Computed values

* TiTaNbN₃ (P3m1, no. 156): PBEsol formation energy -1.44 eV per atom
* YSc2N3 (P-3m1): r2SCAN formation energy -2.10 eV per atom
* Hf₅VC₄ (P3̄m1, no. 164): PBE (remark: doubtful: it includes the strain energy of another functional's geometry) formation energy -0.61 eV per atom
* Ag₂In₂SeTe₃ (Pm, no. 6), Pm ordering, 50% unlike pairs: PBEsol formation energy -0.20 eV per atom
* Pb₆C₅Ge (Cm, no. 8): revTPSS (remark: doubtful: it includes the strain energy of another functional's geometry) formation energy 1.32 eV per atom
* Sn₂CGe (P4̄m2, no. 115): PBEsol formation energy 0.59 eV per atom
* W3SeO12 (Pmmm): PBE formation energy -1.58 eV per atom
* ScAl3O6 (Pm): LDA (remark: doubtful: it includes the strain energy of another functional's geometry) formation energy -3.25 eV per atom
* W₂Al₂BC (Amm2, no. 38): LAK (remark: doubtful: it includes the strain energy of another functional's geometry) formation energy 0.27 eV per atom
* Pb₃GeO₄ (Cm, no. 8): rev-vdW-DF2 formation energy -1.23 eV per atom
* anatase-type ZrO2 (I41/amd): r2SCAN formation energy -3.76 eV per atom [experiment: ZrO2 (phase not stated): formation enthalpy = -1080 kJ/mol, or -3.731 eV/atom (298 K)]
* Sr₃Mn₂O₈ (R3̄m, no. 166): SCAN (remark: doubtful: it includes the strain energy of another functional's geometry) formation energy -2.59 eV per atom
* TaNbN₂ (Pmm2, no. 25): r2SCAN formation energy -1.37 eV per atom
* TaVC2 (P4/mmm): PBE formation energy -0.52 eV per atom
* CuSnO3 (C2/m): MACE-MPA-0 (machine-learned potential) formation energy -1.26 eV per atom
* HfWTaC₃ (P3m1, no. 156): PET-OMAD-S (machine-learned potential) formation energy -0.56 eV per atom
* NdYAu₂Bi₄ (P4mm, no. 99): MACE-MPA-0 (machine-learned potential) formation energy -0.56 eV per atom
* Ti₄V₂CN (P3̄m1, no. 164): r2SCAN+rVV10 (remark: doubtful: it includes the strain energy of another functional's geometry) formation energy -0.68 eV per atom
* ScGa₂AlN₄ (P4̄2m, no. 111): PBEsol formation energy -1.04 eV per atom
* VTiSi₂ (Cmmm, no. 65): LAK (remark: doubtful: it includes the strain energy of another functional's geometry) formation energy -0.34 eV per atom
* CsLiTe2 (P63/mmc): PBE formation energy -0.68 eV per atom
* HfZrSi₂O₈ (I4̄m2, no. 119): LDA (remark: doubtful: it includes the strain energy of another functional's geometry) formation energy -3.66 eV per atom
* TiZrO₄ (P4̄m2, no. 115): r2SCAN (remark: doubtful: it includes the strain energy of another functional's geometry) formation energy -3.44 eV per atom [experiment: TiZrO4 (Pbcn): formation enthalpy = -2024.1 kJ/mol (298 K)]
* WReSeTe3 (P3m1): rSCAN (remark: doubtful: it includes the strain energy of another functional's geometry) formation energy -0.02 eV per atom
* TaNbN (P4/nmm, no. 129): r2SCAN formation energy -0.83 eV per atom
* Sc₃In₂N₅ (Immm, no. 71): r2SCAN formation energy -1.26 eV per atom
* MoVS4 (P-6m2): SevenNet-0 (machine-learned potential) (remark: doubtful: it includes the strain energy of another functional's geometry) formation energy -0.86 eV per atom
* BaMgCd₂O₄ (P4/mmm, no. 123): MACE-MPA-0 (machine-learned potential) formation energy -1.54 eV per atom
* SrFe₂B₂O₆ (I4/mcm, no. 140): PBE+U formation energy -2.48 eV per atom
* TaNbC₂ (P6̄m2, no. 187): PBE (remark: doubtful: it includes the strain energy of another functional's geometry) formation energy -0.22 eV per atom
* Mg₄CdZnAs₄ (Pm, no. 6): PW91 (remark: doubtful: it includes the strain energy of another functional's geometry) formation energy -0.47 eV per atom
* TiSnS₄, 2D sheet: MACE-MPA-0 (machine-learned potential) formation energy -0.76 eV per atom